According to RPBE ΔSCF on r2SCAN+rVV10 geometries, a surface Si atom (bonded to 4 Ni, and to N of the adsorbate; level with the adsorbate-free surface's top heavy atom) beside intact adsorbed pyrrole on bare, unpassivated NiSi(010) (space group No. 62, Pnma setting, b shortest) (0.89 nm⁻² coverage) (remark: its lab check passed, but had no case like this; the thin slab distorts; the surface is metastable, as it has a lower form) has a Si 2p3/2 binding energy (referenced to the Fermi level, calibrated to one measured line) of 99.90 eV and a Si 2p3/2 binding energy shift relative to the substrate peak of 0.22 eV. At the r2SCAN ΔSCF on r2SCAN+rVV10 geometries level, a Si atom (in C3H9O4Si; bonded to 2 O and C, and to O of the surface) of the adsorbed product of the step O-SiMe2(OMe)* + O3 → O-SiMe(OMe)(OOOMe)* (earlier: SiMe2(OMe)2 binds at O-H and loses OMe as MeOH) on OH-terminated α-cristobalite SiO₂(101) bearing 4.9 single Si–OH groups per square nanometer (0.61 nm⁻² coverage) (remark: its lab check passed, but had no case like this; the product may have lower forms) shows a binding energy Eb of the silicon 2p3/2 level with respect to the vacuum level of the surface without adsorbates (calibrated to one measured line) of 108.12 eV, a Si 2p3/2 binding energy shift relative to the substrate peak of -0.52 eV, a Si 2p3/2 CLS in the initial-state approximation, relative to the substrate peak of -0.44 eV and a Si 2p3/2 final-state shift vs. the substrate line of -0.08 eV. According to r2SCAN ΔSCF on r2SCAN+rVV10 geometries, a Si atom (bonded to N and 3 C) of intact adsorbed SiMe3(NMe2) on fluorinated (001)-oriented m-HfO₂ slab with 7.6 bridge-bonded F atoms per nm² (0.95 nm⁻² coverage) (remark: its lab check passed, but had no case like this; one of several forms of this termination; the surface is metastable, as it has a lower form) has a binding energy Eb of the silicon 2p3/2 level with respect to the vacuum level of the surface without adsorbates (calibrated to one measured line) of 106.33 eV. According to r2SCAN ΔSCF on r2SCAN+rVV10 geometries, a Si atom (in Cl3Si; bonded to 3 Cl, and to Zn of the surface) of the adsorbed product of the step SiCl3* → SiCl2* + Cl* (earlier: Si2Cl6 dissociates at its bond to SiCl3; SiCl3 = trichlorosilyl) on bare (101̄0) facet of hexagonal wurtzite ZnO (0.75 nm⁻² coverage) (remark: its lab check passed, but had no case like this; the product may have lower forms) has a binding energy Eb of the silicon 2p3/2 level with respect to the vacuum level of the surface without adsorbates (calibrated to one measured line) of 107.07 eV. According to HSE06 ΔSCF on r2SCAN+rVV10 geometries, a Si atom (in C3H9Si; bonded to 3 C, and to N of the surface) of reacted SiMe3Cl (split into C3H9Si (on N) and Cl (on Si)) on clean β-Si₃N₄(101̄0) slab (0.76 nm⁻² coverage) (remark: its lab check passed, but had no case like this; other products may be lower) has a binding energy Eb of the silicon 2p3/2 level with respect to the vacuum level of the surface without adsorbates (calibrated to one measured line) of 106.00 eV and a Si 2p3/2 binding energy shift relative to the substrate peak of -1.44 eV. According to r2SCAN ΔSCF on r2SCAN+rVV10 geometries, a surface Si atom (bonded to 3 Si, and to Si of the adsorbate; 1.1 Å below the adsorbate-free surface's top heavy atom) beside reacted SiH2Cl2 (split into ClH2Si (on Si) and Cl (on Si)) on unpassivated Si(111) surface in the 2×2 adatom–rest-atom structure (0.65 nm⁻² coverage) (remark: its lab check passed, but had no case like this; the real surface's full reconstruction is left out; other products may be lower) has a binding energy Eb of the silicon 2p3/2 level with respect to the vacuum level of the surface without adsorbates (calibrated to one measured line) of 104.13 eV, a Si 2p3/2 binding energy shift relative to the substrate peak of 0.06 eV, a Si 2p3/2 CLS in the initial-state approximation, relative to the substrate peak of -0.13 eV and a Si 2p3/2 final-state shift vs. the substrate line of 0.19 eV. According to PBEsol ΔSCF on r2SCAN+rVV10 geometries, a surface Si atom (bonded to Si and 4 Ti, and to Ti of the adsorbate; level with the adsorbate-free surface's top heavy atom; one of 2 alike) beside intact adsorbed Ti(NMe2)4 on TiSi₂(001) (Strukturbericht C54, clean surface) (0.64 nm⁻² coverage) (remark: its lab check passed, but had no case like this; the thin slab distorts; the surface is metastable, as it has a lower form; partly dissociated, with a bond stretched by over 18%) has a Si 2p3/2 binding energy (referenced to the Fermi level, calibrated to one measured line) of 99.20 eV and a Si 2p3/2 binding energy shift relative to the substrate peak of 0.04 eV. At the r2SCAN ΔSCF on r2SCAN+rVV10 geometries level, a surface Si atom (bonded to Si and 2 Ge, and to S of the adsorbate; 0.7 Å below the adsorbate-free surface's top heavy atom) beside intact adsorbed H2S on uncovered (100) face of Si₀.₅Ge₀.₅, reconstructed into asymmetric dimers with primitive (2×2) periodicity (0.82 nm⁻² coverage) (remark: its lab check passed, but had no case like this; one random arrangement of the alloy; at best metastable, as a reacted form is lower) shows a binding energy Eb of the silicon 2p3/2 level with respect to the vacuum level of the surface without adsorbates (calibrated to one measured line) of 104.76 eV, a Si 2p3/2 binding energy shift relative to the substrate peak of 0.55 eV, a Si 2p3/2 CLS in the initial-state approximation, relative to the substrate peak of 0.45 eV and a Si 2p3/2 final-state shift vs. the substrate line of 0.10 eV. At the PBEsol ΔSCF on r2SCAN+rVV10 geometries level, a Si atom (in ClH2Si; bonded to 2 H and Cl, and to O of the surface) of the adsorbed product of the step O-H* + SiH2Cl2 → O-SiH2Cl* + HCl on Ge(100)-(2×1) slab with one OH at the same end of every dimer in a row and one H at the opposite end (0.78 nm⁻² coverage) (remark: its lab check passed, but had no case like this; the product may have lower forms) shows a binding energy Eb of the silicon 2p3/2 level with respect to the vacuum level of the surface without adsorbates (calibrated to one measured line) of 106.51 eV. According to r2SCAN ΔSCF on r2SCAN+rVV10 geometries, a Si atom (bonded to 3 H, and to Ir of the surface) of intact adsorbed SiH3 on clean Ir(111) surface (0.98 nm⁻² coverage) (remark: its lab check passed, but had no case like this; at best metastable, as a reacted form is lower) has a Si 2p3/2 binding energy (referenced to the Fermi level, calibrated to one measured line) of 98.79 eV. At the PBEsol ΔSCF on r2SCAN+rVV10 geometries level, a Si atom (bonded to 4 O) of intact adsorbed Si(OEt)4 on amorphous Al₂O₃ surface at a coverage of 7.2 OH per nm² (0.45 nm⁻² coverage) (remark: its lab check passed, but had no case like this; one small patch, and a learned potential made the glass; the surface is metastable, as it has a lower form) shows a binding energy Eb of the silicon 2p3/2 level with respect to the vacuum level of the surface without adsorbates (calibrated to one measured line) of 108.08 eV. According to HSE06 ΔSCF on r2SCAN+rVV10 geometries, a Si atom (in SiH3; bonded to 3 H, and to O and 2 Cu of the surface) of reacted Si2H6 (split into SiH3 (on Cu and O) and SiH3 (on Cu)) on bare Cu2O(111) (coverage 0.81 per nm²) (remark: its lab check passed, but had no case like this; another termination may be more stable; the surface is metastable, as it has a lower form; includes a rearrangement of the slab; other products may be lower) has a binding energy Eb of the silicon 2p3/2 level with respect to the vacuum level of the surface without adsorbates (calibrated to one measured line) of 106.90 eV. According to PBEsol ΔSCF on r2SCAN+rVV10 geometries, a Si atom (bonded to 4 F, and to O of the surface) of intact adsorbed SiF4 on OH-terminated anatase TiO₂(001) (4.7 terminal OH nm⁻²) (0.78 nm⁻² coverage) (remark: its lab check passed, but had no case like this; the real surface's full reconstruction is left out) has a binding energy Eb of the silicon 2p3/2 level with respect to the vacuum level of the surface without adsorbates (calibrated to one measured line) of 108.97 eV. At the r2SCAN ΔSCF on r2SCAN+rVV10 geometries level, a surface Si atom (bonded to 3 C, and to Cl of the adsorbate; 0.1 Å below the adsorbate-free surface's top heavy atom; one of 2 alike) beside reacted SiH2Cl2 (split into ClH2Si (on C and Si) and Cl (on Si)) on bare (112̄0) face of 4H-SiC (0.93 nm⁻² coverage) (remark: its lab check passed, but had no case like this; other products may be lower) shows a binding energy Eb of the silicon 2p3/2 level with respect to the vacuum level of the surface without adsorbates (calibrated to one measured line) of 105.88 eV, a Si 2p3/2 binding energy shift relative to the substrate peak of 0.35 eV, a Si 2p3/2 CLS in the initial-state approximation, relative to the substrate peak of 0.25 eV and a Si 2p3/2 final-state shift vs. the substrate line of 0.10 eV. According to PBEsol ΔSCF on r2SCAN+rVV10 geometries, a Si atom (in C5H13O2Si; bonded to 2 O and C, and to W of the surface) of reacted Si(nPr)(OMe)3 (split into C5H13O2Si (on W) and CH3O (on W)) on bare W(110) (coverage 0.67 per nm²) (remark: its lab check passed, but had no case like this; other products may be lower) has a Si 2p3/2 binding energy (referenced to the Fermi level, calibrated to one measured line) of 100.84 eV. According to PBEsol ΔSCF on r2SCAN+rVV10 geometries, a Si atom (bonded to 2 F, and to 3 Mo of the surface) of intact adsorbed SiF2 on clean Mo(110) surface (0.89 nm⁻² coverage) (remark: its lab check passed, but had no case like this) has a Si 2p3/2 binding energy (referenced to the Fermi level, calibrated to one measured line) of 100.52 eV.